LuPb2 [I4/mmm], (110)-oriented surface, 10.9 Å thick layer | GGA-PBEsol | work function: 3.8 eV
Co2Fe3Pd [P4/mmm], (101)-oriented surface, 10.4 Å thick layer | r2SCAN+rVV10 | work function: 4.4 eV
In3Sn [P4/mmm] | vdW-DF3-opt2 | average DOS within approximately ±0.4 eV of the Fermi level: 0.483 states/eV per atom
In3AlPAs3 [Pmm2], Ga substituting for Al, 1 in 4 | r²SCAN | a-axis lattice constant: 4.190 Å | lattice parameter b: 4.207 Å | lattice parameter c: 11.91 Å | ⟨d⟩ from the doped site to its 4 NNs: 2.465 Å | change in average atomic volume: 0.038 %
BNbW [Cmcm], (100)-oriented surface, 4.9 Å thick layer | r²SCAN | surface energy σ: 4.2 J m⁻²
ordered In0.75Al0.25As0.5Sb0.5 [P3m1], (11-20)-oriented surface, 10.9 Å thick layer | r²SCAN | calculated smallest direct gap: 1.071 eV
Ni7Zn3 [C2/m], (010)-oriented surface, 3.6 Å thick layer | SevenNet-0 (machine-learned potential) | surface energy σ: 1.7 J m⁻²
AlPdPt2Ti3Zn2 [Amm2] | r²SCAN | a-axis lattice constant: 2.823 Å | lattice parameter b: 12.89 Å | lattice parameter c: 7.419 Å